Calculated properties

Task: estimate the HISS result for a near-interface V_O–N defect in the m-HfO2(001)/a-SiO2 stack (0.8 Å into the monoclinic HfO2 from interface 2) (remark: one site in one model; shallow levels aren't counted; the passivant doesn't stay bonded at the defect; includes a wider rearrangement of the stack; a more oxidized form may be more stable).
Answer: q_stable at EF = E_VBM of monoclinic HfO2 5 e and lowest-energy charge state with EF at the CBM of monoclinic HfO2 -1 e